Computed values

With r2SCAN+rVV10//rev-vdW-DF2, we obtain for the reaction Ru(PhEt)(chd)* → Ru(PhEt)* + chd* on Ru(0001) precovered with 5.0 O per nm² (1.59 nm² cell, PhEt: ethylbenzene, chd: 1,3-cyclohexadiene) (remark: the same calculation in rev-vdW-DF2 missed its lab check on clean surfaces' barriers; the clean surface's value is doubtful; DFT didn't follow the whole path; it binds differently on the clean surface) an energy of the transition state less that on the clean surface, both relative to the gas of 2.36 eV.

Calculations on the surface reaction CH3OH(ads) → CH2OH(ads) + H(ads) on Cp-covered Mo(110) (2.3 Cp nm⁻²) (1.75 nm² of surface per periodic cell) with optB88-vdW//rev-vdW-DF2 (remark: the same calculation in rev-vdW-DF2 missed its lab check on clean surfaces' barriers; the clean surface's cell may differ in width) yield an energy of the transition state less that on the clean surface, both relative to the gas of 0.13 eV.